First-principles data

formula, symmetry, theory, result
gadolinium ruthenium oxide Gd5Ru2O12, "C2/m, #12", DFT (r2SCAN), shear modulus 69 GPa; Young's modulus (Y) 182 GPa
K2Cu3S2Cl, R-3m, r²SCAN+rVV10, shear modulus 12 GPa; Young's modulus (Y) 29 GPa
Ti3HgCd, I4mm, DFT (PBEsol), shear modulus 46 GPa; Young's modulus (Y) 121 GPa
B5 C7 Fe2, "Amm2, #38", DFT (PBEsol), shear modulus 174 GPa; Young's modulus (Y) 423 GPa
cesium silver aluminum oxide Cs3AgAl4O8, "P-1, #2", DFT (PBEsol), shear modulus 10 GPa; Young's modulus (Y) 26 GPa
ordered Ga1.25Al1.75O4, "R3m, #160", DFT (r2SCAN), shear modulus 63 GPa
La-Dy-Zn-Ga compound LaDyZn2Ga2, "P3m1, #156", DFT (PBEsol), shear modulus 55 GPa; Young's modulus (Y) 134 GPa
Bi4 Li3 Mg1 Sn4 Y4, "P-4m2, #115", r²SCAN+rVV10, shear modulus 31 GPa; Young's modulus (Y) 78 GPa